DFT results

## AgNbCl6 (C2)
r2SCAN+rVV10 results
energy of formation: -1.34 eV/atom

## cubic Ta-Pt-Sn compound Ta₆PtSn (Pm3̄, #200)
r²SCAN results
energy of formation: -0.22 eV/atom